Computed values

tetragonal (P42/nmc) HfO2 with Mg on 6.25% of the cation sites and Mo on 6.25% of the cation sites (stress-free, one quasi-random Hf28Mg2Mo2O64 cell) was studied in r2SCAN+rVV10 (remark: the tetragonal cell is distorted, and is tetragonal only on average), where its effective coordination number of magnesium equals 5.9, its d_mean(Mg), bond length equals 2.150 Å, its effective coordination number of hafnium equals 6.7, its d_mean(Hf), bond length equals 2.132 Å, its effective coordination number of molybdenum equals 4.5 and its d_mean(Mo), bond length equals 1.839 Å. Within r2SCAN+rVV10, polar Pca2₁ Hf0.5Zr0.5O2 containing Mg on 3.12% of cation sites together with compensating O-site vacancies on 1.56% of O sites (ε_xx = ε_yy = +1% referred to the polar phase's (001) plane, this phase's own lowest-energy orientation, one SQS realization, Zr16Hf15MgO63) is found to have an effective coordination number of magnesium of 5.4, a d_mean(Mg), bond length of 2.102 Å, an effective coordination number of hafnium of 6.7, a d_mean(Hf), bond length of 2.131 Å, an effective coordination number of zirconium of 6.6 and a d_mean(Zr), bond length of 2.146 Å. Within r2SCAN+rVV10, polar Pca2₁ Hf0.5Zr0.5O2 containing Mg on 6.25% of cation sites together with compensating O-site vacancies on 3.12% of O sites (ε_xx = ε_yy = +2% referred to the polar phase's (001) plane, this phase's own lowest-energy orientation, one SQS realization, Hf15Zr15Mg2O62) is found to have an effective coordination number of magnesium of 4.9, a d_mean(Mg), bond length of 2.079 Å, an effective coordination number of hafnium of 6.5, a d_mean(Hf), bond length of 2.131 Å, an effective coordination number of zirconium of 6.5 and a d_mean(Zr), bond length of 2.149 Å.